First-principles data

PdNb7S16 (palladium niobium sulfide) (Pmma, orthorhombic) by r²SCAN+rVV10 => mass per unit volume 4.54 g cm⁻³, energy relative to the most stable decomposition products 48 meV/atom, E_coh 5.29 eV atom⁻¹, total density of states (TDOS) at EF 0.27 per eV per atom
Rb2CdO2 (I4/mmm) by r2SCAN meta-GGA => mass per unit volume 4.31 g cm⁻³, energy relative to the most stable decomposition products 48 meV/atom, E_coh 2.85 eV atom⁻¹
Li2LuBiTe4 (P2/m) by r²SCAN+rVV10 => mass per unit volume 6.63 g cm⁻³, energy relative to the most stable decomposition products 15 meV/atom, E_coh 3.57 eV atom⁻¹
PrLuO2I2 (P4mm) by r2SCAN meta-GGA => mass per unit volume 6.58 g cm⁻³, energy relative to the most stable decomposition products 31 meV/atom
UZr2C3 (uranium zirconium carbide) (P-3m1, trigonal) by r2SCAN meta-GGA => mass per unit volume 9.06 g cm⁻³, energy relative to the most stable decomposition products 11 meV/atom, E_coh 7.38 eV atom⁻¹, total density of states (TDOS) at EF 0.30 per eV per atom
Cu3Bi2YO4Cl (P4mm, tetragonal) by r²SCAN+rVV10 => mass per unit volume 7.73 g cm⁻³, energy relative to the most stable decomposition products 152 meV/atom, E_coh 4.67 eV atom⁻¹, total density of states (TDOS) at EF 0.12 per eV per atom
MgZnO2 (magnesium zinc oxide) (P3m1, trigonal) by r2SCAN meta-GGA => mass per unit volume 4.28 g cm⁻³, E_coh 4.47 eV atom⁻¹
ThGe2 (thorium germanide) (Cmcm, orthorhombic) by r2SCAN meta-GGA => mass per unit volume 8.86 g cm⁻³, energy relative to the most stable decomposition products 23 meV/atom, E_coh 5.22 eV atom⁻¹, total density of states (TDOS) at EF 0.33 per eV per atom; vs experiment: density 8.66 g/cm³ (ZrSi2 type, X-ray)
BaSi2 (P6/mmm) by r²SCAN+rVV10 => mass per unit volume 4.31 g cm⁻³, energy relative to the most stable decomposition products 41 meV/atom, E_coh 4.38 eV atom⁻¹, total density of states (TDOS) at EF 0.60 per eV per atom; vs experiment: BaSi2 (orthorhombic BaSi2 type, Pnma): density 3.54 g/cm³
LaMgGe (lanthanum magnesium germanide) (P4/nmm, tetragonal), spin polarization neglected by r2SCAN meta-GGA => mass per unit volume 5.27 g cm⁻³, E_coh 3.85 eV atom⁻¹, total density of states (TDOS) at EF 1.088 per eV per atom
Ba2S (barium sulfide) (P-3m1, trigonal) by r2SCAN meta-GGA => mass per unit volume 3.66 g cm⁻³, energy relative to the most stable decomposition products 84 meV/atom, E_coh 3.88 eV atom⁻¹, total density of states (TDOS) at EF 0.87 per eV per atom
Mg2Sc7InTiTe14Se2 (R3m) by r²SCAN+rVV10 => mass per unit volume 4.92 g cm⁻³, energy relative to the most stable decomposition products 26 meV/atom, E_coh 4.24 eV atom⁻¹